DFT results

AlNb$_4$ (space group No. 69), (011) face
functional: r2SCAN
work function: 3.89 eV

8H-SiC (space group P63mc), (11-21) surface
functional: r2SCAN+rVV10
remark: may be polar
surface formation energy: 3.62 J/m^2
expt.: SiC (phase not stated): mean surface energy = 2.8 J/m² (ceramic)